| compound | space group | case | method | result | measured |
|---|---|---|---|---|---|
| HfZrO₄(100) slab | No. 65 | 3.4 Å thin film | DFT (PBEsol) | work function 5.9 eV | - |
| AlCu | P4/mmm | Co substituting for Cu, under +1.5% of biaxial strain in the (001) plane, 1 in 16 | DFT (PBEsol) | substitution energy -1.4 eV | - |
| GeF₂ | No. 92 | - | DFT (PBEsol) | calculated band gap 3.9 eV | - |
| AgCuAl(112̄0) slab | No. 156 | 5.6 Å thin film | DFT (PBEsol) | calculated band gap 0.0 eV | - |
| TiGaCl6 | R3 | sheet, 2 layers | rVV10 | E_vac − E_VBM 5.7 eV | - |
| Mg₃ZnS₄ | No. 221 | neutral missing S atom (next to 6 Mg), 32-atom cell, μi = μi(pure element) | DFT (PBE) | energy of formation 3.6 eV | - |
| TiPtSi | Pnma | (010) surface, 9.5 Å film | DFT (PBE) | ⟨dNN⟩ 2.470 Å; film thickness measured between the outermost atomic centers 8.011 Å; minimum interatomic distance 2.355 Å | - |
| Co₄NiPt₂Cu₅ | No. 25 | - | EAM (force field) | vt (polycrystal) 2.162 km s⁻¹; ΘD (elastic) 318.9 K | - |
| PtNiGeSi(100) slab | No. 4 | 4.9 Å thin film | AM05 | work function 4.6 eV | - |
| PbBrI | No. 156 | two-dimensional crystal, 2 layers thick | rev-vdW-DF2 | calculated band gap 2.4 eV | - |
| MgZnHg₂Te₄ | No. 82 | - | DFT (PBEsol) | density ρ 6.421 g/cm³; ⟨dNN⟩ 2.696 Å; unit cell dimension a 6.362 Å; lattice constant c 12.79 Å; average nearest-neighbor distance around Zn (CN = 4) 2.631 Å; average nearest-neighbor distance around Hg (CN = 4) 2.819 Å | - |
| monoclinic AlNbO₄(100) slab | - | 17.5 Å thin film | HSE06 hybrid DFT | E_vac − E_VBM 8.7 eV | - |
| cubic CsPbCl3 | Pm-3m | - | DFT (PBE) | hole effective mass (harmonic mean over directions) 0.224 m₀ | - |
| 1T-FeCl₂ | No. 164 | - | DFT-LDA | average DOS within approximately ±0.2 eV of the Fermi level 0.828 states/eV per atom; average Fermi velocity 1.381 10⁵ m/s; spin polarisation of the electronic states near the Fermi level -100 %; maximum spin magnetic moment on a single atom 3.387 μB | FeCl2 (hexagonal, R-3m): ordered moment = 4.4 μB (for Fe, neutron diffraction) |
| CaFCl(112̄0) slab | No. 194 | 3.9 Å thin film | HSE06@PBE | calculated direct band gap 7.334 eV | - |
| PdBiSb(001) slab | No. 2 | 19.0 Å thin film | DFT (PBE) | specific surface energy 0.3 J m⁻² | - |
| SnSiO₄(100) slab | No. 31 | 7.4 Å thin film | DFT (PBE) | electron affinity 5.8 eV | - |
| vacancy-ordered double perovskite Cs₂WCl₆(110) slab | - | 14.3 Å thin film | r2SCAN meta-GGA | ⟨dNN⟩ 2.647 Å; film thickness measured between the outermost atomic centers 14.16 Å; minimum interatomic distance 2.356 Å | - |
| In₄Se₃S | No. 31 | - | PBE+D3(BJ) | unit cell dimension a 3.995 Å; lattice parameter b 6.914 Å; lattice constant c 16.66 Å; density ρ 5.257 g/cm³; ⟨dNN⟩ 2.615 Å; mean interlayer d-spacing 8.328 Å | - |
| alpha-quartz SiO₂(0001) slab | No. 152 | 9.1 Å thin film | DFT (PBEsol) | E_vac − E_VBM 8.4 eV | SiO2 (amorphous): ionisation energy = 9.4 eV |
| Ir₃NiPt₂Cu₃ | No. 157 | - | DFT (PBE) | average DOS within approximately ±0.4 eV of the Fermi level 1.142 states/eV per atom; spin polarisation of the electronic states near the Fermi level -7.39 %; maximum spin magnetic moment on a single atom 0.612 μB; mixing energy relative to IrNiCu and IrPtCu in the P3m1 structure -14.94 meV atom⁻¹ | - |
| Bi₇Sb | No. 160 | Ge substituting for Bi (site 2 of 3), 14.3% Ge doping | DFT (PBE) | calculated highest occupied to lowest unoccupied eigenvalue gap 0.000 eV | - |
| 1T-HfS2 | P-3m1 | sheet, 2 layers | PBE+rVV10L | E_vac − E_VBM 6.4 eV | - |
| CdHgSTe(112̄0) slab | No. 156 | 6.6 Å thin film | DFT (PBEsol) | specific surface energy 0.2 J m⁻² | - |